* Pd3NiCu2 [P4/mmm]: PBEsol elastic constant C13 188.6 GPa, elastic constant C33 193.7 GPa, elastic constant C44 121.8 GPa, largest spin moment on one atom 0.847 μB, Poisson's ratio (Hill average) 0.396
* LuGa2 [P6/mmm]: HSE06 elastic constant C13 63.54 GPa, elastic constant C33 98.70 GPa, elastic constant C44 81.39 GPa, Poisson's ratio (Hill average) 0.221, longitudinal speed of sound in a polycrystal 4.166 km/s, transverse speed of sound in a polycrystal 2.492 km/s
* Au2AgSn [P4/mmm]: PBEsol elastic constant C13 103.1 GPa, elastic constant C33 170.5 GPa, elastic constant C44 34.07 GPa, Poisson's ratio (Hill average) 0.404
* KVSe2 [P63/mmc]: LDA elastic constant C13 32.68 GPa, elastic constant C33 151.7 GPa, elastic constant C44 44.38 GPa, Poisson's ratio (Hill average) 0.232, longitudinal speed of sound in a polycrystal 4.958 km/s, transverse speed of sound in a polycrystal 2.930 km/s
* SrMoFeP2 [I-4m2]: PBEsol elastic constant C13 68.79 GPa, elastic constant C33 86.61 GPa, elastic constant C44 38.55 GPa, largest spin moment on one atom 1.773 μB, Poisson's ratio (Hill average) 0.320, longitudinal speed of sound in a polycrystal 4.924 km/s
* YTlSeTe [P-6m2]: r2SCAN elastic constant C13 24.01 GPa, elastic constant C33 66.76 GPa, elastic constant C44 21.21 GPa, Poisson's ratio (Hill average) 0.265, longitudinal speed of sound in a polycrystal 3.188 km/s, transverse speed of sound in a polycrystal 1.804 km/s
* BaSrSbCl [R3m]: PBEsol elastic constant C13 17.46 GPa, elastic constant C33 23.50 GPa, elastic constant C44 15.20 GPa, Poisson's ratio (Hill average) 0.292, longitudinal speed of sound in a polycrystal 2.949 km/s, transverse speed of sound in a polycrystal 1.599 km/s
* AsSeBr [P3m1]: rev-vdW-DF2 elastic constant C13 12.76 GPa, elastic constant C33 32.21 GPa, elastic constant C44 11.04 GPa, median energy of the optical transitions 3.148 eV, Poisson's ratio (Hill average) 0.255
* Nb2MnFeIr2Al2 [P-4m2]: LDA elastic constant C13 197.8 GPa, elastic constant C33 356.4 GPa, elastic constant C44 113.8 GPa, largest spin moment on one atom 1.027 μB, magnetocrystalline anisotropy (positive for an easy axis) -0.028 meV/atom, magnetocrystalline anisotropy per volume (positive for an easy axis) -0.333 MJ/m³
* Ti2Ru [P-3m1]: r2SCAN elastic constant C13 132.9 GPa, elastic constant C33 246.5 GPa, elastic constant C44 90.22 GPa, largest spin moment on one atom 1.286 μB, Poisson's ratio (Hill average) 0.312, longitudinal speed of sound in a polycrystal 6.199 km/s
* calcium cyanamide [P63/mmc]: PBEsol elastic constant C13 56.03 GPa, elastic constant C33 211.9 GPa, elastic constant C44 5.81 GPa, Poisson's ratio (Hill average) 0.383
* CoCuIn [I4mm]: BEEF-vdW elastic constant C13 106.2 GPa, elastic constant C33 134.5 GPa, elastic constant C44 68.57 GPa, Poisson's ratio (Hill average) 0.341, longitudinal speed of sound in a polycrystal 4.393 km/s, transverse speed of sound in a polycrystal 2.158 km/s
* Sr3Al [P4/mmm]: r2SCAN elastic constant C13 13.83 GPa, elastic constant C33 23.44 GPa, elastic constant C44 13.60 GPa, longitudinal speed of sound in a polycrystal 3.453 km/s, transverse speed of sound in a polycrystal 2.031 km/s, elastic Debye temperature 191.1 K
* YBr3 [R-3]: LDA elastic constant C13 5.62 GPa, elastic constant C33 24.81 GPa, elastic constant C44 6.00 GPa, Poisson's ratio (Hill average) 0.286
* BaNaSeF [P4/nmm]: PBEsol elastic constant C13 29.35 GPa, elastic constant C33 53.31 GPa, elastic constant C44 24.88 GPa, Poisson's ratio (Hill average) 0.275, longitudinal speed of sound in a polycrystal 3.872 km/s, transverse speed of sound in a polycrystal 2.158 km/s
* ordered Mg0.25Cd0.75S0.5Se0.5 [R3m]: r2SCAN elastic constant C13 38.76 GPa, elastic constant C33 90.63 GPa, elastic constant C44 14.35 GPa, Poisson's ratio (Hill average) 0.362, longitudinal speed of sound in a polycrystal 4.117 km/s, transverse speed of sound in a polycrystal 1.913 km/s